DFT (PBE) run on C40 WSi2 finished: energy relative to the MoSi2 type structure = 68.28 meV/atom